DFT results

We ran GGA-PBEsol on the (110) surface plane of tetragonal scandium indium nitride Sc2InN3 (I4/mmm, tetragonal) (9.2 Å film) and found that its electron affinity (EA) is 3.09 eV.

When Sn substituting for Al in alpha-Al2O3 (R-3c) (1 in 16) is calculated with GGA-PBE, the substitutional energy is 6.96 eV.

When the (001) surface plane of orthorhombic intermetallic Sc2Pt (Pnma, orthorhombic) (4.1 Å film) is calculated with GGA-PBE, the WF is 2.75 eV.

When Pb2TiSnO6 (I4mm) is calculated with vdW-DF, the average electron effective mass is 0.85 mₑ.

We ran revPBE on the (010) surface plane of orthorhombic molybdenum phosphide MoP2 (Cmc21, orthorhombic) (22.3 Å film) and found that its WF is 4.71 eV.

When the (100) surface plane of orthorhombic zirconium platinum germanide ZrPtGe2 (Pmn21, orthorhombic) (4.1 Å film) is calculated with PW91 (remark: doubtful: it includes the strain energy of another functional's geometry), the γ_surf is 1.12 J m-2.

We ran HSE06@PBE on a film, in (110) orientation, of gallium arsenide GaAs (about 10 Å thick) and found that its calculated E_g is 1.37 eV.

We ran GGA-PBEsol on the neutral point defect V(S) (site 2 of 3) in a sheet of ordered WSe0.25S1.75 (36-atom cell) (remark: doubtful) and found that its ionization potential is 5.78 eV.

When cubic niobium oxide NbO (Pm-3m, cubic) is calculated with GGA-PBEsol, the near-Fermi-level density of states (DOS, window half-width ≈ 0.4 eV) is 0.401 states/eV per atom.

We ran rev-vdW-DF2 on a film, in (001) orientation, of nickel germanide NiGe (about 9 Å thick, with Al for the outermost Ge) and found that its WF is 4.23 eV.

When monoclinic Bi4AsTe2Se2Br (Cm, monoclinic) is calculated with PBE+D3(BJ), the mass density is 7.677 g/cm³, the avg. NN distance r_NN is 2.905 Å, the lattice parameter a is 19.61 Å, the cell parameter along the b axis is 4.230 Å, the lattice constant c is 7.385 Å and the lattice angle β of the conventional cell is 97.59 °.

When the (110) surface plane of zinc-blende BeTe (5.9 Å film) is calculated with r²SCAN+D4, the γ_surf is 0.57 J m-2.